At the rev-vdW-DF2 level, hafnium triselenide in Cmcm, orthorhombic (biaxially strained by -0.5% in the (010) plane) shows a mean density of states in a window of roughly ±0.2 eV centred on E_F of 0.159 states/eV per atom, an elastic strain energy of 0.588 meV atom⁻¹ and a direction-averaged in-plane stress σ_ip (positive for tension) of -0.574 GPa. According to BEEF-vdW, indium antimonide in R3m, rhombohedral (in the BiSb lattice) has a mean density of states in a window of roughly ±0.2 eV centred on E_F of 0.822 states/eV per atom and a Fermi-surface average of v_F of 7.778 10⁵ m/s. At the DFT (r2SCAN) level, MnIr2Zn in Fm-3m (remark: not the ground state) shows a mean density of states in a window of roughly ±0.2 eV centred on E_F of 0.726 states/eV per atom, a Fermi-surface average of v_F of 3.216 10⁵ m/s, a near-E_F spin polarization of 78.67 % and a highest spin moment of any atom of 3.344 μB. According to DFT-PBEsol, Ag2Te3 in Fdd2, orthorhombic (strained +3.6% in shear between [001] and [100]) has a mean density of states in a window of roughly ±0.2 eV centred on E_F of 0.128 states/eV per atom, an elastic strain energy of 1.930 meV atom⁻¹ and a σ_shear of 0.585 GPa.